[r²SCAN] AuPd3 (#194) (remark: the magnetic order is undecided): largest local moment = 0.24 μ_B, volume magnetization μ0M = 0.13 T, abs(P(EF)) = 41 %, energy of the lowest non-ferromagnetic order relative to the ferromagnetic state = 2 meV per magnetic atom
[r²SCAN] BeNi3Si2 (#62): average volume per atom = 10.9 A^3/atom
[the study of a defect in HSE06 (on r²SCAN's structures)] WHoO4Cl (#12), hafnium incorporated on the holmium sublattice (remark: 4f levels left out): donor ionisation energy EC − ED calculated with HSE06 = 1.04 eV, HSE06 trap depth of the deepest defect level, relative to the nearest band edge = 1.04 eV
[r²SCAN+U] V3CeCa3NaO13 (#4): average volume per atom = 13.6 A^3/atom
[r²SCAN] Sc2Ni4Al3 (Cmce): volumetric mass density = 5.22 g/cm³, formation energy ΔEcp relative to the most competing phases = 53 meV atom⁻¹, cohesive energy = 4.75 eV per atom, DOS at EF = 0.55 per eV per atom
[r²SCAN+rVV10] AgCu2SbS4 (I-42m): magnetic moment = 0.00 μB per atom
[r²SCAN] A15 Nb3Ge (Pm-3n), (111) surface: γ_surf = 2.03 J/m2
[r²SCAN] Ga3In8Pd2Ni26MgN8(001) (#6): ΔE_ads of undissociated CO2 at the r²SCAN level = -0.62 eV
[HSE06] Li6O2Te (Fmmm), no spin: average volume per atom = 14.5 A^3/atom
[r²SCAN+rVV10] TaSnS3 (#2): average volume per atom = 22.1 A^3/atom
[HSE06] HfCr2O8 (#2): computed lowest direct bandgap = 3.34 eV
[r²SCAN] Ge3B7As3N7 (P-3): average volume per atom = 14.7 A^3/atom
[r²SCANh] Ta3Ru2O10 (#136) (remark: the magnetic order is undecided): largest local moment = 0.52 μ_B, volume magnetization μ0M = 0.07 T, energy of the lowest non-ferromagnetic order relative to the ferromagnetic state = 1 meV per magnetic atom
[r²SCAN+rVV10] Mo3Na4As3H (#11), no spin: DOS at EF = 0.30 per eV per atom
[r²SCAN] Zn15Mg11Cu2Te27 (#160): rigidity modulus = 19 GPa, Young's modulus = 50 GPa
[r²SCAN] fcc lanthanum, no spin: volumetric mass density = 6.25 g/cm³, cohesive energy = 3.92 eV per atom, DOS at EF = 1.967 per eV per atom [lab value: La (P63/mmc): cohesive energy = 4.491 eV per atom (sublimation energy); La (fcc, Fm-3m): density = 6.15 g/cm³ (293 K)]
[HSE06] In2Au15Cu2Nb (#6): E_f = -0.07 eV per atom
[r²SCAN] WCsO3F (#2): volumetric mass density = 5.72 g/cm³, formation energy ΔEcp relative to the most competing phases = 8 meV atom⁻¹, cohesive energy = 5.60 eV per atom
[r²SCAN+D4] ThAgYTe4 (#11): average volume per atom = 34.8 A^3/atom
[r²SCAN] silica (#166), element: O: average screening contribution to the O 1s shift = 3.59 eV
[r²SCAN] inverse spinel cadmium indium sulfide(001) (#74): valence band maximum below the vacuum level = 6.83 eV
[r²SCAN, against HSE06's band edges] WPN (#156), hydrogen interstitial defect: EC − ED = 0.16 eV, acceptor ionization energy = 0.90 eV, trap depth of the deepest defect level, relative to the nearest band edge = 0.16 eV, H⁺ interstitial formation energy at the valence band edge = 1.91 eV
[r²SCAN] AgHoO2 (#166) (remark: 4f levels left out): computed electronic band gap = 2.75 eV
[r²SCAN] CoCu2Sr2O2S2 (#139): volume magnetization μ0M = 0.00 T
[derived from HSE06, and from the study of self-trapping (r²SCAN, with the carrier's self-interaction removed), with any spin-orbit correction] PbF2 (P42/mnm): computed bandgap with any SOC correction, minus the depth of the hole polaron level = 1.64 eV
[band alignment in G0W0 (on r²SCAN's bands)] Bi3Li2RbSe6(001) (#12) (remark: about 2.1 eV more on a face of like energy): E_vac − E_VBM at the G0W0 level = 3.12 eV, E_vac − E_CBM (G_0W_0) = 1.17 eV
[HSE06] Cu2MgSiTeSe3 (Cm): computed lowest direct bandgap = 1.79 eV
[r²SCAN] Ba2Zr2O5 (P4/mmm), neutral O vacancy, O-rich: formation energy E_f = 6.28 eV
[the study of a defect (r²SCAN+rVV10, against HSE06's band edges)] WONH (P3m1), H vacancy: defect formation energy for a midgap Fermi level, minimized over the allowed atomic chemical potentials = 0.65 eV
[PBEsol] MoTaC (#164): rigidity modulus = 152 GPa, Young's modulus = 387 GPa
[HSE06] Nb3Pb2AgO10 (#141): computed electronic band gap = 2.85 eV
[r²SCAN] Ta2BaLi2O7 (#139), neutral oxygen monovacancy, O-rich: formation energy E_f = 5.60 eV